{"formula": "MgC₂", "sg": "P4₂/mnm", "xc": "r2SCAN meta-GGA", "density [g/cm³]": 2.10, "energy above competing phases [meV/atom]": 310, "cohesive energy [eV/atom]": 5.34, "expt.": "density 2.073 g/cm³ (X-ray)"}
{"formula": "ilmenite-type ZnTiO3", "sg": "R-3", "xc": "GLLB-SC", "theoretical excess of the least direct gap over the band gap in GLLB-SC [eV]": 0.02}
{"formula": "InZnAgTe₃", "sg": "Cm", "xc": "r2SCAN meta-GGA", "bulk modulus [GPa]": 44}
{"formula": "CoFe₄Th", "sg": "P6̄m2", "xc": "r2SCAN meta-GGA", "volume [Å³ per atom]": 15.2}
{"formula": "HoPt5Si", "sg": "P4/mmm", "xc": "r2SCAN meta-GGA", "volume [Å³ per atom]": 16.3}
{"formula": "VOF2", "sg": "Cc", "xc": "the RPA on the spins' coupling (on r2SCAN+U's orbitals)", "lead of parallel spins by the RPA [meV per magnetic atom]": -7}
{"formula": "VTaC", "sg": "P3m1", "xc": "r2SCAN meta-GGA", "bulk modulus [GPa]": 250}
{"formula": "Zr3Mn2Ga6", "sg": "Pmmn", "case": "(001) surface", "xc": "r2SCAN meta-GGA", "surface energy [J/m²]": 1.57}
{"formula": "L12 GaNi₃", "xc": "r2SCAN meta-GGA", "volume [Å³ per atom]": 11.1}
{"formula": "Er6MnBi2", "sg": "P-62m", "xc": "r2SCAN meta-GGA", "remark": "4f moments left out", "largest atomic moment [μB]": 3.65, "magnetisation [T]": 0.05, "size of the spin polarisation at Fermi level [%]": 14, "lead of parallel spins over the best other order [meV per magnetic atom]": 59}
{"formula": "(101) K₂TeI₆ surface", "sg": "P2₁/c", "xc": "r2SCAN+rVV10", "surface energy [J/m²]": 0.22}
{"formula": "GaCo₄Mn₁₅", "sg": "P4/mmm", "xc": "r2SCAN meta-GGA", "formation energy [eV per atom]": -0.09}
{"formula": "BaP2", "sg": "P21/c", "xc": "r2SCAN meta-GGA", "volume [Å³ per atom]": 27.2}
{"formula": "(112) Co₂TaB₂ surface", "sg": "C2/m", "xc": "r2SCAN meta-GGA", "surface energy [J/m²]": 2.71}
{"formula": "Tl₄SiS₄", "sg": "Cc", "xc": "r2SCAN meta-GGA", "bulk modulus [GPa]": 17}
{"formula": "Th₂FeN₃", "sg": "Immm", "xc": "r2SCAN meta-GGA", "density [g/cm³]": 10.58, "energy above competing phases [meV/atom]": 18, "cohesive energy [eV/atom]": 6.59, "states at Fermi level [per eV per atom]": 0.20}